Computed values

r2SCAN+rVV10 run on adsorbed NF3 on rutile TiO2(110) after fluorination to 5.2 terminal plus 5.2 bridging F per nm², adsorbed as the whole molecule, 0.87 per square nanometre (remark: the surface is metastable, as it has a lower form) finished: shortest nonbonded distance from adsorbate F to surface Ti = 3.68 Å, largest change in F-N bond length on adsorption = 0.004 Å